When AgAlNF (P3m1) is calculated with DFT-LDA, the density of states within about 0.2 eV of the Fermi level is 0.467 states/eV per atom and the mean Fermi velocity is 3.214 10⁵ m/s. When Pt₄GeSi₃ (Pm) is calculated with AM05, the density of states within about 0.2 eV of the Fermi level is 0.245 states/eV per atom. We ran GGA-PBE on a 2D slab of HfSeTe (isotropic in-plane strain of -1%) and found that its density of states within about 0.2 eV of the Fermi level is 0.216 states/eV per atom, its energy relative to the unstrained cell is 2.181 meV/atom and its mean in-plane stress, positive in tension is -0.638 N/m. We ran GGA-PBEsol on TiMoB4 (Pmmm) and found that its density of states within about 0.2 eV of the Fermi level is 0.336 states/eV per atom. When ferrous telluride (P6₃/mmc) is calculated with GGA-PBEsol, the density of states within about 0.2 eV of the Fermi level is 0.852 states/eV per atom, the mean Fermi velocity is 3.353 10⁵ m/s, the spin polarisation near the Fermi level is -6.92 % and the largest spin moment on one atom is 1.488 μB. In experiments on FeTe (P4/nmm), the ordered moment is 2.3 μB (for Fe, approximate). When Sn₂SiC (Cm) is calculated with r²SCAN, the density of states within about 0.2 eV of the Fermi level is 0.296 states/eV per atom. When L12 MnPt₃ is calculated with GGA-PBE, the density of states within about 0.2 eV of the Fermi level is 0.827 states/eV per atom, the mean Fermi velocity is 3.834 10⁵ m/s, the spin polarisation near the Fermi level is 23.06 % and the largest spin moment on one atom is 3.682 μB. As measured, it has an ordered moment of 3.6 μB (Cu3Au type, for Mn, 77 K, atomically ordered). When ZnTa₂Si (Pmmm) (with the lattice vectors of Ta₂ZnGe) is calculated with GGA-PBE, the density of states within about 0.2 eV of the Fermi level is 0.463 states/eV per atom.